{"compound": "interstitial La in amorphous Na2Si2O5", "system": "defect charge +1, energetically preferred site of each cell, arithmetic mean over cells", "method": "r2SCAN", "remark": "a learned potential made the glass", "atoms-in-molecules (AIM) charge on La [e]": 2.21, "net magnetic moment (spin) [μB]": 0.0}
{"compound": "AlMo3", "space_group": "Pm-3n, #223", "system": "lanthanum substituting for molybdenum", "method": "r2SCAN", "partial charge on lanthanum from Bader analysis [e]": 0.48, "local magnetic moment on La [μB]": 0, "relaxation volume ΔV_rel [Å3]": 14.0, "closest La-Mo contact [Å]": 2.54, "closest La-Al contact [Å]": 2.87}
{"compound": "hexagonal lanthanum sesquioxide", "space_group": "P-3m1, #164", "system": "aluminum–yttrium defect pair (Al_{La}–Y_{La}), in the q = 0 charge state", "method": "r2SCAN", "QTAIM charge of a single La atom 3.3 Å away from the defect centre [e]": 2.09, "QTAIM charge of a single O atom 3.3 Å away from the defect centre [e]": -1.44, "QTAIM charge of a single O atom 4.0 Å away from the defect centre [e]": -1.45, "O Bader charge averaged over 2 atoms located 4.3 Å from the center of the defect [e]": -1.41, "QTAIM charge of a single La atom 4.4 Å away from the defect centre [e]": 2.10, "QTAIM charge of a single La atom 4.5 Å away from the defect centre [e]": 2.11}
{"compound": "interstitial La in amorphous HfO2", "system": "defect charge +3, ensemble average over cells", "method": "r2SCAN", "remark": "a learned potential made the glass", "Bader charge of La in the initial-state minimum before the hop [e]": 2.17, "net spin moment at the start of migration [μB]": 0.0, "distance from La to its nearest atom at the start of migration [Å]": 2.30, "strain energy of the glass in the initial state of migration [eV]": 3.82}